Crystal & Space group & System & Method & Remark & Result \\
\hline
amorphous indium-zinc oxide (1:2 In:Zn) & - & Zn atom (bonded to 4 O; 3.31 Å from the defect) at an O vacancy with one H 2.9 Å away (charge -1; as H on metal; the missing O was bonded to 4 Zn; the metals nearest to the vacant site are Zn at 1.5 Å, Zn at 1.6 Å, Zn at 1.8 Å, Zn at 2.3 Å and Zn at 3.2 Å) & r2SCAN & such values missed their lab check; a learned potential made the glass; it may ionize in a larger cell; metals trap two of the electrons, and in HSE06 such forms are almost never as stable as charge +1 & quadrupole coupling C_Q of ⁶⁷Zn 22.8 MHz; field-gradient asymmetry η 0.48 \\
AlN(0001), with three F for every four top Al atoms & - & Mo atom (bonded to 2 O and 2 Cl, and to F of the surface) of intact adsorbed MoO2Cl2, coverage 1.00 per nm² & r2SCAN on r2SCAN+rVV10 geometries & the slab has an unscreened polarization field; a bond of the surface opens; less sure, as electrons probably drifted into a level that the hole pulls down & Bader charge of Mo (with the core hole, counting its charge) 2.20 e; adsorbate's gain of Bader electrons with the core hole (which overstates the charge transfer) 0.42 \\
low-quartz SiO2(0001), bare, siloxane-terminated & - & surface Si atom (bonded to 3 O, and to Cl of the adsorbate; 0.6 Å below the adsorbate-free surface's top heavy atom) beside the adsorbed product of the step HfCl4 → HfCl3* + Cl*, at a coverage of 0.70/nm² & r2SCAN on r2SCAN+rVV10 geometries & the product may have lower forms & Bader charge of Si (ground state) 3.14 e; Bader charge of Si (with the core hole, counting its charge) 3.19 e \\
B at the Cu(111)/Ta-terminated rock-salt TaN(111) coincidence interface & - & solute coverage 1 atom per 0.72 nm², 13:9 coincidence cell, 13.9° rotation, TaN strained -2.3% and -2.3% & r2SCAN & not checked against measurements; an idealized interface, with no sites tried inside the TaN; the partner has distorted; the conductor would break within itself first & free-surface segregation energy from an interstitial site in bulk Cu (negative if bound) (solute on the Cu fracture surface) -0.34 eV \\
SnF4 (bulk) & I4/mmm & etch reaction SnF4(s) + en(g) → SnF4(en)(g) (en = ethylenediamine) & rev-vdW-DF2//r2SCAN+rVV10 & only r2SCAN+rVV10 has a lab check's verdict & overall reaction energy per atom removed -0.71 eV \\
a-In–Ga–Zn–O with cation ratio In:Ga:Zn = 2:1:3 & - & Zn atom (bonded to 4 O; 3.50 Å from the defect) at interstitial H (charge +1; as a hydroxyl; nearest metals Ga at 2.5 Å, In at 2.5 Å, Ga at 2.8 Å, Zn at 2.9 Å and In at 2.9 Å) & HSE06 on r2SCAN geometries & such values missed their lab check; a learned potential made the glass & quadrupole coupling C_Q of ⁶⁷Zn -19.9 MHz \\
monoclinic O2Zr & P21/c & Ti-for-Zr substitution complexed with a N-for-O substitution, charge +2, spin 1/2, on the O site with 3 Zr at a mean 2.09 Å, about C1 symmetry, nucleus: Zr with 7 O at 2.07 to 2.28 Å, 3.12 Å from the atom with the most spin & DD-PBE0 on HSE06 geometries & - & net spin on the atom (in its Voronoi cell) 0.007 electrons \\
Si4O5N2 on Si(001) & - & Si atom (bonded to 2 O at 1.62 to 1.63 Å and 2 Si at 2.37 to 2.42 Å; bonded to the added O; 0.9 Å into the Si from the interface) at a regular Si-Si bond with added O (charge 0; 0.9 Å into the Si from the interface) in a stack & PBEsol ΔSCF on HSE06 geometries & atoms' shifts narrowly missed their lab check; one small model of the interface; the frozen core made Si's shifts 12% too large in test molecules & core-level Si 2p binding-energy shift (relative to the same atom without the defect) 0.55 eV; initial-state part of the Si 2p shift (relative to the same atom without the defect) 0.15 eV; final-state (screening) part of the Si 2p shift (relative to the same atom without the defect) 0.40 eV \\
HfZrO4 & Pc & F on O's site next to interstitial H, on the O site with 1 Hf + 2 Zr neighbours at a mean 2.11 Å, net spin 1 μB at charge -1 and 0 μB at charge -2 & DD-r2SCAN & one charge is never the lowest (negative U); from an extrapolated curve; such values missed their lab check & relaxation energy (charge -2, from the geometry of charge -1) 2.29 eV \\
Pca2_1 HfO2 (111) slab in vacuum (5 cation layers) & - & c as the polar axis, uptake of 3 HCl per surface in a 45 Å² cell & PBEsol on r2SCAN+rVV10 geometries & not checked against measurements; includes the effect of the field from its faces' net charge & excess energy per surface area (mean of both faces, relative to the crystal and free HCl at 0 K) 0.023 J/m² \\
otherwise clean GaAs(110) surface & - & reaction C2H5* + H* → C2H6(g) (recombinative desorption) at two bonded surface atoms (Ga-C2H5 and As-H), in-plane supercell area 1.35 nm² & rev-vdW-DF2//r2SCAN+rVV10 & not checked against measurements & reaction energy (to the separated products) -0.26 eV; reaction energy (to the adsorbed products, before desorption) -0.47 eV; desorption energy of the gaseous product 0.21 eV \\
bare Ru(0001) & - & band of the antisymmetric deformation of CH3 bonded to N (the lower in wavenumber of 2 such; 2 modes per cell) at the reacting site before the step NMe2* → NMe* + CH3* (earlier: NMe2 is adsorbed alone), 1.0 nm² cell & rev-vdW-DF2 & such values missed their lab check in r2SCAN+rVV10 & harmonic wavenumber (intensity-weighted mean) 1325 cm-1 \\